DFT results

When FePt3Ni4 (Immm) is calculated with SevenNet-0 (machine-learned potential), the lowest Γ-point phonon frequency excluding acoustic modes (imaginary reported as negative) is 68.05 cm⁻¹. We ran r²SCAN on Li2SOH2 (Pmn21) and found that its directionally averaged hole effective mass (harmonic mean) is 0.929 m0 and its mixing enthalpy with respect to Ama2 LiOH and Ama2 LiSH is 28.73 meV per atom.